r2SCAN0 predicts that Cs2RbIr3S6 in Cm (remark: doubtful: it includes the strain energy of another functional's geometry) has an enthalpy of mixing ΔH_mix from the R3m end members CsIrS2 and RbIrS2 of 3.686 meV atom⁻¹.